{"compound": "NiCu3Te2Se2", "space_group": "Cmm2", "method": "revTPSS", "remark": "doubtful: it includes the strain energy of another functional's geometry", "formation energy per atom [eV atom⁻¹]": 0.0}
{"compound": "ordered BaAgCuSe1.5S0.5", "space_group": "Cm", "method": "HSE", "formation energy per atom [eV atom⁻¹]": -1.0}